When P2SeS2 in Cm is calculated with r2SCAN+D4 (remark: doubtful: the cell and its end members may not have kept one structure), the mixing energy relative to P₂Se₃ and P₂S₃ in the C2/m structure is 13.97 meV/atom.